Calculated properties

the gas-phase reaction Si(CH3)3(N(CH3)2) + SiCl(OSiH3)3 → SiCl(CH3)3 + Si(OSiH3)3(N(CH3)2), second reactant: a molecular model of a chloride; surface modeled: silica by ωB97X-D3(BJ) → ΔS<sub>r</sub>(T = 298 K, P = 1 bar) -10.7 J/(mol K)
a-InGaZnO (In:Ga:Zn = 1:2:1), O atom (bonded to 1 In and 3 Zn; 3.51 Å from the defect) at an O vacancy holding one H (charge +1; as H on metal; the missing O was bonded to 1 In, 1 Ga and 1 Zn; nearest metals Ga at 1.8 Å, Zn at 2.3 Å, In at 2.6 Å, Ga at 3.2 Å and Zn at 3.3 Å) by LAK on r²SCAN geometries (remark: such values missed their lab check; a learned potential made the glass) → ¹⁷O quadrupole coupling constant (C_Q) 3.30 MHz
gaseous SbMe2(NEtMe), name: (ethylmethylamido)dimethylantimony by binary-encounter-Bethe (BEB) theory on Hartree-Fock orbitals with an ωB97M-V threshold (remark: not checked against measurements) → 50 eV total electron ionisation (EI) cross-section 20.2 Å², 70 eV total electron ionisation (EI) cross-section 21.1 Å², 100 eV total electron ionisation (EI) cross-section 20.3 Å², 200 eV total electron ionisation (EI) cross-section 15.7 Å², 500 eV total electron ionisation (EI) cross-section 9.08 Å², 1000 eV total electron ionisation (EI) cross-section 5.46 Å²
rutile titanium dioxide, substitutional cobalt on the titanium site (Co<sub>Ti</sub>), charge +1, spin 1, about C1 symmetry, nucleus: Co with 6 O at 1.81 to 1.92 Å, part of the defect, 1.81 Å from the atom with the most spin by PBEsol on HSE06 geometries (remark: not checked against measurements; this charge is never the stable one) → quadrupolar coupling constant C<sub>Q</sub> of ⁵⁹Co -63.7 MHz